Simulation summary

## InGaZnO4 with an amorphous structure, H atom (of a hydroxyl; nearest O at 0.995 and 1.73 Å; its O has Ga at 1.87 Å (which has 5 O), In at 2.10 Å (6 O)) at interstitial H (charge +1; as a hydroxyl; nearest metals Ga at 2.3 Å, In at 2.6 Å, Ga at 2.6 Å, Zn at 2.7 Å and Ga at 2.9 Å)
LAK on r2SCAN geometries results
remark: such values missed their lab check, which had only other elements; a learned potential made the glass
C_Q(²H): 0.201 MHz
asymmetry ηQ of the quadrupole coupling tensor: 0.12